First-principles data

[hybrid DFT (HSE06)] barium zincate (BaZnO2) in R-3m, at 1 GPa: theoretical band gap = 3.87 eV
[hybrid DFT (HSE06)] HfAlC2 in P4/mmm: elastic Debye temperature = 515.2 K
[hybrid DFT (HSE06)] WMoSe2Te2 in P3m1: theoretical smallest direct gap = 1.502 eV
[PET-OMat-S (machine-learned potential)] Ga5ScN6 in P-4m2: bulk modulus = 158 GPa
[DFT-LDA] CoGa2Se4 in I-42m, -0.75% biaxial strain in the (001) plane: net magnetic moment = 0.00 μB/atom
[hybrid DFT (HSE06)] MoPt2-type Pt2W, at 4 GPa: theoretical band gap = 0.00 eV
[PET-OMat-S (machine-learned potential)] Ta2WVC2 in Pm (remark: without LO-TO splitting): highest zone-center phonon frequency = 720 cm-1
[DFT (r2SCAN)] Au2Cs4SbAs in Amm2: density = 5.862 g/cm³, mean distance to the nearest neighbour = 3.118 Å, lattice constant a = 7.038 Å, lattice constant b = 11.45 Å, lattice constant c = 7.893 Å, mean distance from the As site to its 2 nearest neighbours = 2.493 Å
[PET-OMAD-S (machine-learned potential)] In2Te in Cmcm, +2% biaxial strain in the (100) plane, other dimensions held (remark: without LO-TO splitting): highest zone-center phonon frequency = 107 cm-1
[hybrid DFT (HSE06)] Rh2MgCaN2 in Fmmm: theoretical band gap = 0.00 eV
[MS0] Ba2STe in R-3m: volume = 38.3 Å³/atom
[hybrid DFT (HSE06)] InY2O in R-3m (remark: doubtful: it includes the strain energy of another functional's geometry): formation energy = -1.69 eV/atom
[DFT (PBEsol)] VWN in C2/m: volume = 11.1 Å³/atom
[DFT (r2SCAN)] Ru2ZrSi in Fm-3m, at 1.5 GPa: theoretical band gap = 0.42 eV
[PET-MAD-S 1.6 (machine-learned potential)] Cu4AgRh in F-43m: shear modulus (Hill average) = 59.97 GPa, Young's modulus (Hill average) = 158.5 GPa, elastic constant C11 = 206.1 GPa, elastic constant C12 = 119.2 GPa, elastic constant C44 = 74.43 GPa, Poisson's ratio (Hill average) = 0.322
[DFT (PBEsol)] Ni2CoPt6Zn3 in C2/m: volume = 13.4 Å³/atom